Calculated properties

Q: What does DFT-PBEsol give for Ga2NSb (Pmc21) (-1.2% uniaxial strain along [100])?
A: The atomic volume is 18.5 A^3/atom.

Q: What does DFT-r2SCAN give for B4GaP4Sb (Imm2)?
A: The atomic volume is 14.4 A^3/atom.

Task: estimate the DFT-PBEsol result for the nickel palladium silicide NiPd3Si8 (Pm-3m).
Answer: atomic volume 15.2 A^3/atom

Task: estimate the SCAN+rVV10 result for La2AsTe (R3m).
Answer: atomic volume 31.8 A^3/atom